{"formula": "a-InGaZnO4 cooled at a rate of 270 × 10¹² K/s", "case": "Zn atom (neighbours O at 1.93, 1.95, 1.99 and 2.12 Å; nearest metal Ga at 3.22 Å), pristine, quenched model 7", "xc": "HSE06 ΔSCF on r2SCAN geometries", "remark": "not checked against measurements; a learned potential made the glass", "Zn 2p XPS binding energy shift vs. the mean over Zn atoms in the defect-free film [eV]": -0.32}